DFT results

When a freestanding (101)-oriented ZrO$_2$ thin film 8 cation layers thick, cut from the ferroelectric orthorhombic Pca2_1 phase (polar axis c, with 1 × (O replaced by 2 F) on each face per 37 Å² cell, faces named by its polarization as cut) is calculated with LDA on r2SCAN+rVV10 geometries (remark: not checked against measurements), the parent-crystal ΔE vs. bulk monoclinic (P21/c) is 40.1 meV per cation. When a free-standing Hf$_{0.5}$Zr$_{0.5}$O$_2$ slab (parent phase: tetragonal P42/nmc, orientation: (001), cation layers: 8) (indexed on a 3.6 × 3.6 × 5.2 Å cell, Hf and Zr in alternate planes, with 2 × (O replaced by 2 F) on each face per 26 Å² cell) is calculated with HSE06 on r2SCAN+rVV10 geometries (remark: not checked against measurements), the parent-crystal ΔE vs. bulk monoclinic (P21/c) is 124.3 meV per cation. We ran LDA on r2SCAN+rVV10 geometries on an isolated HfO$_2$(111) slab of 8 cation planes constructed from the rhombohedral R3 phase (indexed on a 5.1 × 5.1 × 5.1 Å cell, bare, faces named by its polarization as cut) (remark: not checked against measurements) and found that its parent-crystal ΔE vs. bulk monoclinic (P21/c) is 182.9 meV per cation.